First-principles data

Na2CuMgF6 [P21/c, monoclinic] by r2SCAN meta-GGA → V/N 11 Å^3/atom
Fe3Co [I4/mmm, tetragonal] by r2SCAN meta-GGA → ħω_p 5.72 eV, RMS Fermi velocity 6.35 ×10⁵ m/s, figure of merit ρ0λ 11.4 ×10⁻¹⁶ Ω m², smallest principal plasma frequency 5.68 eV, maximum plasma frequency 5.81 eV, figure of merit ρλ along the optimal transport axis 11.3 ×10⁻¹⁶ Ω m²